Computed values

In₃Ir(010) surface (space group Pnma, orthorhombic) (film thickness 12.5 Å) was studied in PET-MAD-S 1.6 (machine-learned potential), where its specific surface energy equals 0.92 J/m^2.

Within AM05, NiRh₂Ta(100) surface (space group I4/mmm, tetragonal) (film thickness 7.7 Å) is found to have a specific surface energy of 2.87 J/m^2.